1. tetragonal LiGdCr2O8 (space group I-4m2): r2SCAN meta-GGA average volume of lithium atoms by Bader partitioning 3.8 Å3, average volume of gadolinium atoms by Bader partitioning 13.8 Å3, average volume of chromium atoms by Bader partitioning 7.0 Å3, average volume of oxygen atoms by Bader partitioning 15.6 Å3
2. cubic Hf4C3N (space group Pm-3m): r2SCAN meta-GGA average volume of hafnium atoms by Bader partitioning 11.0 Å3, average volume of carbon atoms by Bader partitioning 13.8 Å3, average volume of nitrogen atoms by Bader partitioning 12.5 Å3
3. hexagonal W2MoS6 (space group P-6m2): r²SCAN+rVV10 average volume of tungsten atoms by Bader partitioning 12.7 Å3, average volume of molybdenum atoms by Bader partitioning 12.3 Å3, average volume of sulfur atoms by Bader partitioning 21.7 Å3
4. NaHg2 (space group P6/mmm): r2SCAN meta-GGA average volume of sodium atoms by Bader partitioning 10.1 Å3, average volume of mercury atoms by Bader partitioning 31.4 Å3
5. PbSb2O6-type manganese(II) antimonate: r²SCAN+U average volume of manganese atoms by Bader partitioning 10.7 Å3, average volume of antimony atoms by Bader partitioning 9.0 Å3, average volume of oxygen atoms by Bader partitioning 13.5 Å3
6. trigonal RbAgSbCl6 (space group P312): r²SCAN+rVV10 average volume of rubidium atoms by Bader partitioning 28.9 Å3, average volume of silver atoms by Bader partitioning 19.6 Å3, average volume of antimony atoms by Bader partitioning 15.5 Å3, average volume of chlorine atoms by Bader partitioning 33.7 Å3
7. Nd2MgSnO6 (space group P21/c): r2SCAN meta-GGA average volume of neodymium atoms by Bader partitioning 16.1 Å3, average volume of magnesium atoms by Bader partitioning 4.5 Å3, average volume of tin atoms by Bader partitioning 9.5 Å3, average volume of oxygen atoms by Bader partitioning 13.4 Å3
8. monoclinic MnFe3Ga (space group P21/m): r2SCAN meta-GGA average volume of manganese atoms by Bader partitioning 11.9 Å3, average volume of iron atoms by Bader partitioning 12.4 Å3, average volume of gallium atoms by Bader partitioning 13.9 Å3